With r²SCAN, we obtain for rhombohedral lanthanum ferrite (space group R-3c) (+2% uniaxial strain along [11-20]) (remark: doubtful: the cells may differ in a second way, such as a distortion that only some of them made, so their differences needn't come from the stated change) a magnetization M of 1.0 μB per atom. In experiments on unstrained LaFeO3 (orthorhombic perovskite, Pnma), the saturation moment per atom is 0.0088 μB (single crystal, in a saturating field, weak ferromagnetic moment of canted antiferromagnet).

Calculations on CaCrO2 (space group P4/mmm) with r²SCAN-L (remark: not the ground state) yield a magnetization M of 0.8 μB per atom.

Calculations on Co2NiSiO4 (space group Fmm2) with PBEsol (remark: doubtful: it relaxed to a cell whose proportions differ from the given one's by over 8%) yield a magnetization M of 0.8 μB per atom.

Calculations on La3FeInS7 (lanthanum iron indium sulfide) (space group P63) with SCAN+rVV10 (remark: not the ground state) yield a magnetization M of 0.3 μB per atom.

With N12, we obtain for Cs4CrGeBr12 (space group R-3m) (-1.5% uniaxial strain along [0001]) a magnetization M of 0.1 μB per atom.

With HSE06, we obtain for Al2CuInO5 (aluminum copper indium oxide) (space group P3m1) (remark: doubtful: the k-mesh, or the interpolation on it, may be too coarse) a magnetization M of 0.0 μB per atom.

Calculations on UAuGa (space group P63/mmc) with HSE06 yield a magnetization M of 1.1 μB per atom.

Calculations on intermetallic MnRh2In (space group P4/mmm) (+1% biaxial strain in the (001) plane) with AM05 yield a magnetization M of 1.1 μB per atom.

Calculations on VMo2TaSe8 (vanadium molybdenum tantalum selenide) (space group P3m1) (+1.5% uniaxial strain along [11-20]) with SCAN yield a magnetization M of 0.1 μB per atom.

Calculations on intermetallic Fe2CoPt3 (space group Cmmm) (at 20 GPa) with vdW-DF2 yield a magnetization M of 1.4 μB per atom.

Calculations on intermetallic CeZnCd (space group P63/mmc) (on the lattice of CeZnIn) with HSE06 yield a magnetization M of 0.4 μB per atom.

Calculations on Na2UO3 (sodium uranium oxide) (space group C2/m) with PBEsol+U yield a magnetization M of 0.3 μB per atom.

Calculations on intermetallic MnCu3Zn4 (space group P4/mmm) (-1.5% biaxial strain in the (100) plane) with r²SCAN yield a magnetization M of 0.5 μB per atom.

Calculations on Mg2MnWO6 (magnesium manganese tungsten oxide) (space group P21/c) with HSE06 yield a magnetization M of 0.5 μB per atom.

Calculations on intermetallic FeCu2 (space group Fmmm) (+1.5% biaxial strain in the (001) plane) with PBEsol (remark: not the ground state) yield a magnetization M of 0.0 μB per atom.

With PBEsol+SOC, we obtain for Co6N (cobalt nitride) (space group P-31m) (spins ferromagnetic) a magnetization M of 1.1 μB per atom.

Calculations on SbNiF6 (space group R-3) (at 4.5 GPa) with HSE06 yield a magnetization M of 0.1 μB per atom.

Calculations on intermetallic Nb2VPt (space group P42/mmc) (spins alternating (100) planes) with HSEsol yield a magnetization M of 0.0 μB per atom.

With HSE06, we obtain for BaSrCo4O8 (barium strontium cobalt oxide) (space group P-3) (-3% uniaxial strain along [0001]) a magnetization M of 0.0 μB per atom.

With r²SCAN, we obtain for intermetallic Fe3Co3Ni2 (space group Immm) a magnetization M of 1.9 μB per atom.

With LDA, we obtain for plutonium dodecaboride (PuB12) (space group Fm-3m) (+3% uniaxial strain along [001], other dimensions held) a magnetization M of 0.3 μB per atom.

With optB88-vdW, we obtain for BiFeO3 (space group P4mm) a magnetization M of 0.0 μB per atom. When BiFeO3 (perovskite) is measured, the saturation moment per atom is 0.01 μB (in a saturating field, 5 K, weak ferromagnetism of canted antiferromagnet, epitaxial film, SQUID magnetometry).

With HSE06, we obtain for BaAg2IrF8 (space group P2/m) (+4.5% biaxial strain in the (100) plane, other dimensions held) a magnetization M of 0.1 μB per atom.

With r²SCAN, we obtain for intermetallic MnAu2Al (space group Pmmm) a magnetization M of 0.0 μB per atom. Measurements on MnAu2Al (L2_1, Fm-3m) find a saturation moment per atom of 1.05 μB.